Computed values

diamond cubic Si, Mg_Si, charge 0, spin 1, about C3v symmetry, nucleus: Si with 3 Si at 2.32 to 2.33 Å and 1 Mg at 2.61 Å, with the most spin, mean of 3 alike; hybrid DFT (HSE06) (remark: the isotropic part lacks core polarization); ²⁹Si HFC Axx (principal value of smallest magnitude) -17.0 MHz; middle principal silicon-29 HFC value by magnitude -17.7 MHz; largest-magnitude principal value of the ²⁹Si hyperfine tensor -75.1 MHz
alpha-quartz SiO2 [P3221], Sn on Si's site next to interstitial F, charge 0, spin 1/2, about C1 symmetry, nucleus: Si with 4 O at 1.60 to 1.62 Å, 3.98 Å from the atom with the most spin; hybrid DFT (HSE06) (remark: HSE06, which gave the structure, may spread the hole too far; the isotropic part lacks core polarization); ²⁹Si HFC Axx (principal value of smallest magnitude) 0.45 MHz; middle principal silicon-29 HFC value by magnitude 0.97 MHz; largest-magnitude principal value of the ²⁹Si hyperfine tensor 1.06 MHz